Calculated properties

We ran DFT (r2SCAN) on an ordered alloy with Mg on 1 of 8 Ga sites in GaN (P63mc) (wurtzite structure, neutral Ga7MgN8 cell of symmetry P3m1, in tension along [0001], other stresses relaxed) (remark: run without spin, though a magnetic state lies lower at the highest stress) and found that its shortest Ga-N distance (among the unstrained crystal's neighbours, at the highest stress) is 1.94 Å, its longest Ga-N distance (among the unstrained crystal's neighbours, at the highest stress) is 2.32 Å, its shortest Mg-N distance (among the unstrained crystal's neighbours, at the highest stress) is 2.09 Å and its longest Mg-N distance (among the unstrained crystal's neighbours, at the highest stress) is 2.23 Å.